{"formula": "4H-SiC", "case": "Sc-O pair (Sc_Si–Oᵢ), most favourable atomic arrangement for each defect charge", "xc": "DD-r2SCAN", "remark": "the spin is unsure; not checked against measurements", "min eig(P_ij), elastic dipole tensor, q = +1, E_F − E_VBM = 0 (positive for expansion) [eV]": 6.8, "P_2 (principal elastic dipole components ordered P_1 ≤ P_2 ≤ P_3, positive = expansive), q = +1, E_F = E_VBM [eV]": 27.6, "maximum eigenvalue of the elastic dipole tensor P_ij for q = +1 and E_F = E_VBM (positive = expansive) [eV]": 44.1}
{"formula": "monoclinic HfO2", "sg": "P21/c", "case": "S on O's site next to W on Hf's site, in its lowest form at each charge", "xc": "HSE06", "remark": "the supercell may bias an open shell's anisotropy; not checked against measurements", "min eig(P_ij), elastic dipole tensor, q = +1, E_F − E_VBM = 0 (positive for expansion) [eV]": 6.1, "P_2 (principal elastic dipole components ordered P_1 ≤ P_2 ≤ P_3, positive = expansive), q = +1, E_F = E_VBM [eV]": 12.0, "maximum eigenvalue of the elastic dipole tensor P_ij for q = +1 and E_F = E_VBM (positive = expansive) [eV]": 22.2}
{"formula": "sapphire (Al₂O₃)", "case": "Mg-Zn pair (Mg_Al–Zn_Al), most favourable atomic arrangement for each defect charge", "xc": "DD-r2SCAN", "remark": "the supercell may bias an open shell's anisotropy; not checked against measurements", "min eig(P_ij), elastic dipole tensor, q = +1, E_F − E_VBM = 0 (positive for expansion) [eV]": 16.3, "P_2 (principal elastic dipole components ordered P_1 ≤ P_2 ≤ P_3, positive = expansive), q = +1, E_F = E_VBM [eV]": 20.6, "maximum eigenvalue of the elastic dipole tensor P_ij for q = +1 and E_F = E_VBM (positive = expansive) [eV]": 24.4}